Computed values

Q: What does transition-state theory on HSE06-D3(BJ)//r2SCAN+rVV10 with a CCSD(T) cluster correction give for the etch step (*Si)2(*SiH)Si(OH) + HF(g) + H2O(g) → (*Si)(*SiH)SiF(OH) + *SiH + H2O(g) (HF breaking the Si-Si back bond, with H2O as the proton's relay) on Si(100)-(2×1), with one OH and one H on each dimer, and every OH on the same side of the row (1.18 nm² cell) (remark: r2SCAN+rVV10 missed its lab check on barriers; a higher saddle may lie on the way)?
A: The log10 k_ads→TS (s⁻¹) at 25 °C, adsorbed state as reactant is -20.9, the log10 k_ads→TS (s⁻¹) at 250 °C, adsorbed state as reactant is -6.6 and the log10 k_ads→TS (s⁻¹) at 600 °C, adsorbed state as reactant is 1.0.